First-principles data

Compound  Space group  Functional  B0 [GPa]
intermetallic Ta3In  No. 123  SG4  171
intermetallic Pd6AgAl2  No. 69  MACE-MPA-0 (machine-learned potential)  143
intermetallic CaScMg4Cu4  No. 2  MACE-MPA-0 (machine-learned potential)  48
Ba4La4Sb3As  No. 38  DFT-r2SCAN  35
intermetallic Ca3RhCu  No. 59  DFT-PBEsol  35
InGa2P2Sb  No. 44  DFT-PBEsol  65
vanadium molybdenum niobium sulfide (VMoNbS6)  No. 8  rVV10  54
Ti4Ru5Al  P4/mmm  DFT-HSE06  241